At the PBEsol level, RbCu3OSe in P3m1 shows a theoretical smallest direct gap of 1.036 eV.

According to PBEsol, ScSb<sub>2</sub>InO<sub>6</sub> in R3 has an elastic Debye temperature of 306.6 K.

According to HSE06+D3(BJ), CS<sub>2</sub> in R-3c (at 8 GPa) has a theoretical band gap of 2.3 eV.

According to r2SCAN, B<sub>3</sub>N<sub>2</sub>P in I-4m2 (at 10 GPa) has a lowest optical phonon at the zone centre (negative if imaginary) of 370.0 cm⁻¹, a mean lattice thermal conductivity at 300 K of 240.9 W/(m K), a lattice thermal conductivity across the c axis at 300 K of 268.5 W/(m K) and a mean lattice thermal conductivity at 300 K with a single isotope of each element of 268.4 W/(m K).

At the PBEsol level, Cs<sub>4</sub>SiCN<sub>4</sub> in C2/m shows a lowest optical phonon at the zone centre (negative if imaginary) of 34.74 cm⁻¹.

At the AM05 level, Pb<sub>2</sub>AlTaO<sub>6</sub> in Pmm2 shows a theoretical band gap of 1.5 eV.

According to HSE06, Sc<sub>2</sub>HfCu in P4/mmm (-0.5% uniaxial strain along [001]) has a volume of 21 Å³ per atom.

At the r2SCAN level, Zr<sub>2</sub>TiS<sub>3</sub>Se<sub>3</sub> in R3 (remark: doubtful: it includes the strain energy of another functional's geometry) shows a formation energy of -1.6 eV per atom.